First-principles data

r²SCAN+U run on Na2Ta4O11 (R-3c), no spin finished: shear modulus = 57.6 GPa, Young's modulus = 155 GPa
r2SCAN run on Zr₂RhPt₇ (Cmmm, No. 65) finished: net moment = 0.00 μB per atom
r²SCAN+rVV10 run on HgBe₂Te₃ (I4̄m2, No. 119) finished: density = 6.38 g/cm³, cohesive energy = 2.98 eV/atom
r2SCAN run on Be₄Se₃S (Pmn2₁, No. 31) finished: bulk modulus = 83 GPa
r2SCAN run on magnesium telluride (MgTe) (F4̄3m, No. 216) finished: density = 3.73 g/cm³, energy above competing phases = -525 meV/atom, cohesive energy = 3.05 eV/atom [measured: MgTe (hexagonal, P63mc): density 3.86 g/cm³; MgTe (phase not stated): cohesive energy 132 kcal/mol (four-coordinate structure)]
r2SCAN run on Na₂RhF₆ (P3̄1m, No. 162), (0001) surface, terminated at a different atomic plane finished: surface energy = 0.67 J/m²
r²SCAN+rVV10 run on Th₂CBr (R3̄m, No. 166) finished: density = 10.05 g/cm³, cohesive energy = 6.44 eV/atom, states at Fermi level = 0.69 per eV per atom
r²SCAN, against HSE06's band edges run on chalcopyrite BeGeN₂, oxygen incorporated on the nitrogen sublattice (O_N) finished: defect's donor level, below the conduction-band bottom = 0.99 eV, defect's deepest level, from the nearer band edge = 0.99 eV
HSE06 run on AlRhBr₂Cl₄ (C2/c, No. 15) finished: theoretical least direct gap = 3.29 eV, theoretical band gap with spin-orbit coupling = 3.16 eV
r2SCAN run on AgAu₂Sc₂InO₆ (C2/m, No. 12), (301̄) surface finished: surface energy = 0.81 J/m²
r²SCAN+rVV10 run on Ga₄Se₃S (P6₃mc, No. 186) finished: density = 4.78 g/cm³, energy above competing phases = 8 meV/atom, cohesive energy = 3.61 eV/atom
rev-vdW-DF2 run on CsZr₃Te₂ (Cmcm, No. 63) finished: energy of formation = -0.73 eV per atom
r2SCAN run on RhSb (Pnma, No. 62) finished: net moment = 0.00 μB per atom
r²SCAN+rVV10 run on Na₄Mo₃As₃H (P2₁/m, No. 11), spin polarisation off finished: density = 4.82 g/cm³, cohesive energy = 3.44 eV/atom, states at Fermi level = 0.301 per eV per atom
r2SCAN run on CaCd₂F₆ (P3̄m1, No. 164) finished: density = 5.31 g/cm³, energy above competing phases = 1 meV/atom, cohesive energy = 4.11 eV/atom
r²SCANh run on Mg2HfZrIr4 (P4/mmm) finished: density = 14.11 g/cm³, energy above competing phases = 0 meV/atom